| compound | case | method | remark | result |
|---|---|---|---|---|
| Ti at the (10-12)[1-210] symmetric tilt grain boundary in hcp Ru | substitutional at Ru site, 5.84 solute atoms/nm² | PBEsol + Landauer transport | the same calculation in r2SCAN missed its lab check on pure metals' clean boundaries; may not be converged | segregation-induced change in GB specific resistance 0.12 fΩ m²; specific resistance (resistance × area) 0.664 fΩ m²; mean electron reflection probability 53.5 %; specific Landauer conductance (per unit area) 0.8055 ×10¹⁵ S/m² |
| Ta at the Σ9 (114)[1-10] symmetric tilt grain boundary in bcc Mo | substituting for Mo, 1.19 solute atoms per nm² | LAK + Landauer transport | the same calculation in r2SCAN missed its lab check on pure metals' clean boundaries; may not be converged | segregation-induced change in GB specific resistance -0.028 fΩ m²; specific resistance (resistance × area) 0.931 fΩ m²; mean electron reflection probability 52.4 %; specific Landauer conductance (per unit area) 0.5632 ×10¹⁵ S/m² |
| Al at the Σ3 (111)[1-10] symmetric tilt grain boundary (coherent twin) in fcc Rh | substituting for Rh, 3.2 solute atoms per nm² | PBEsol + Landauer transport | the same calculation in r2SCAN missed its lab check on pure metals' clean boundaries; may not be converged | segregation-induced change in GB specific resistance 0.228 fΩ m²; specific resistance (resistance × area) 0.306 fΩ m²; mean electron reflection probability 40.3 %; specific Landauer conductance (per unit area) 1.315 ×10¹⁵ S/m² |
| H impurity in the coherent twin boundary (Σ3 [1-10](111) symmetric tilt) of FCC Cu | interstitially segregated, 1.51 solute atoms per square nanometre | PBEsol + Landauer transport | the same calculation in r2SCAN missed its lab check on pure metals' clean boundaries; the solute hardly binds there; the solute's site lies off the boundary plane; may not be converged | segregation-induced change in GB specific resistance 0.0245 fΩ m²; specific resistance (resistance × area) 0.0511 fΩ m²; mean electron reflection probability 5.39 %; specific Landauer conductance (per unit area) 1.054 ×10¹⁵ S/m² |
| substitutional Ni on the Al site at the Σ5(210)[001] symmetric tilt grain boundary of CsCl-type NiAl | 5.45 at/nm² of solute | PBEsol + Landauer transport | the same calculation in r2SCAN missed its lab check on pure metals' clean boundaries; may not be converged | segregation-induced change in GB specific resistance 0.258 fΩ m²; specific resistance (resistance × area) 1.04 fΩ m²; mean electron reflection probability 51.5 %; specific Landauer conductance (per unit area) 0.4952 ×10¹⁵ S/m² |
| symmetric [1-10] tilt grain boundary on the (112) plane of C11b MoSi2 containing Al in place of Si | 4.89 at/nm² of solute | LAK + Landauer transport | the same calculation in r2SCAN missed its lab check on pure metals' clean boundaries; may not be converged; sensitive to the cell, as the crystal has few channels | segregation-induced change in GB specific resistance 39.3 fΩ m²; specific resistance (resistance × area) 55.6 fΩ m²; mean electron reflection probability 86.6 %; specific Landauer conductance (per unit area) 0.01557 ×10¹⁵ S/m² |
| interstitial O at the Σ11 (113)[1-10] symmetric tilt grain boundary in fluorite CoSi2 | 1.07 at/nm² of solute | r2SCAN + Landauer transport | this method missed its lab check on pure metals' clean boundaries; may not be converged | segregation-induced change in GB specific resistance 0.15 fΩ m²; specific resistance (resistance × area) 2.14 fΩ m²; mean electron reflection probability 63.1 %; specific Landauer conductance (per unit area) 0.2955 ×10¹⁵ S/m² |
| (011)-twinned MnP-type NiSi with Si replaced by Ni at the twin boundary | 1.51 at/nm² of solute | PBEsol + Landauer transport | the same calculation in r2SCAN missed its lab check on pure metals' clean boundaries; the solute hardly binds there; the solute's site lies off the boundary plane; may not be converged | segregation-induced change in GB specific resistance 0.22 fΩ m²; specific resistance (resistance × area) 2.00 fΩ m²; mean electron reflection probability 53.3 %; specific Landauer conductance (per unit area) 0.2664 ×10¹⁵ S/m² |
| N interstitial at the Σ3 (112)[1-10] symmetric tilt grain boundary of CsCl-type RuAl | 1.15 at/nm² of solute | r2SCAN + Landauer transport | this method missed its lab check on pure metals' clean boundaries | segregation-induced change in GB specific resistance 0.1 fΩ m²; specific resistance (resistance × area) 0.755 fΩ m²; mean electron reflection probability 50.7 %; specific Landauer conductance (per unit area) 0.6720 ×10¹⁵ S/m² |
| P substituting for Al at the Σ11 (113)[1-10] symmetric tilt grain boundary in L12 Al3Sc | 0.9 at/nm² of solute | LAK + Landauer transport | the same calculation in r2SCAN missed its lab check on pure metals' clean boundaries; may not be converged | segregation-induced change in GB specific resistance -0.070 fΩ m²; specific resistance (resistance × area) 1.71 fΩ m²; mean electron reflection probability 49.3 %; specific Landauer conductance (per unit area) 0.2893 ×10¹⁵ S/m² |
| S-doped Σ5 (210)[001] symmetric tilt grain boundary in fcc Ir | substitutional at Ir site, 1.21 solute atoms/nm² | PBEsol + Landauer transport | the same calculation in r2SCAN missed its lab check on pure metals' clean boundaries; may not be converged | segregation-induced change in GB specific resistance 0.092 fΩ m²; specific resistance (resistance × area) 0.540 fΩ m²; mean electron reflection probability 52.7 %; specific Landauer conductance (per unit area) 0.9765 ×10¹⁵ S/m² |
| interstitial O at the asymmetric 52.2° grain boundary (3 -4 0)/(2 -11 10) (Σ75) in bcc W | site ranked 106 of 117 from the most stable by a learned potential, 0.66 solute atoms per nm² | r2SCAN + Landauer transport | this method missed its lab check on pure metals' clean boundaries; it moved off that site as it relaxed | segregation-induced change in GB specific resistance 0.070 fΩ m²; specific resistance (resistance × area) 1.69 fΩ m²; R̄ (incident from (3 -4 0) grain) 57.8 %; R̄ (incident from (2 -11 10) grain) 58.2 %; specific Landauer conductance (per unit area) 0.3424 ×10¹⁵ S/m² |
| Cl at the asymmetric 31° grain boundary (-5 -3 4)/(-3 2 1) in θ-CuAl2 | lowest arrangement found, 3.63 solute atoms per nm² | PBEsol + Landauer transport | the same calculation in r2SCAN missed its lab check on pure metals' clean boundaries; the solute changed the boundary's structure | segregation-induced change in GB specific resistance 0.588 fΩ m²; specific resistance (resistance × area) 1.52 fΩ m²; R̄ (incident from (-5 -3 4) grain) 60.4 %; R̄ (incident from (-3 2 1) grain) 59.2 %; specific Landauer conductance (per unit area) 0.3936 ×10¹⁵ S/m² |
| substitutional W on Ti sites at the (113) twin boundary in C54 TiSi2 | 2.79 solute atoms per nm², with a the shortest axis and c the longest | r2SCAN + Landauer transport | this method missed its lab check on pure metals' clean boundaries; the solute hardly binds there; the solute's site lies off the boundary plane; may not be converged | segregation-induced change in GB specific resistance 0.38 fΩ m²; specific resistance (resistance × area) 2.05 fΩ m²; mean electron reflection probability 55.1 %; specific Landauer conductance (per unit area) 0.2692 ×10¹⁵ S/m² |